Calculations on the Au (0 0 1) surface (Fm-3m) (d_slab = 22.4 Å) with LDA (VWN) yield a density of states within about 0.2 eV of the Fermi level of 0.274 states/eV per atom.

With DFT-PBEsol, we obtain for the CaGa₂ (10-10) surface (P6₃/mmc) (d_slab = 11.5 Å) (remark: doubtful: the cells may differ in a second way, such as a distortion that only some of them made, so their differences needn't come from the stated change) a density of states within about 0.2 eV of the Fermi level of 0.636 states/eV per atom.

Calculations on a sheet of NbMoS4 (Cm) (2 layers) with DFT (r2SCAN) yield a density of states within about 0.2 eV of the Fermi level of 0.453 states/eV per atom.

Calculations on the (001) surface of MoSi2-type Hf2Cu (I4/mmm) (5.6 Å film) with DFT-PBE yield a density of states within about 0.2 eV of the Fermi level of 2.328 states/eV per atom.

Calculations on the MnP-type NiSi (0 0 1) surface (d_slab = 11.0 Å) with revPBE yield a density of states within about 0.2 eV of the Fermi level of 0.375 states/eV per atom.

Calculations on the (111) surface of L12 Pd3Au (Pm-3m) (9.1 Å film) with DFT-PBE (remark: doubtful) yield a density of states within about 0.2 eV of the Fermi level of 1.479 states/eV per atom.

With rev-vdW-DF2, we obtain for a sheet of ScSbSeTe₂ (R3m) (2-layer-thick film) (remark: doubtful) a density of states within about 0.2 eV of the Fermi level of 0.215 states/eV per atom.

Calculations on the NbAl (0 1 0) surface (Cmmm) (d_slab = 19.3 Å) with r2SCAN+rVV10 yield a density of states within about 0.2 eV of the Fermi level of 0.428 states/eV per atom.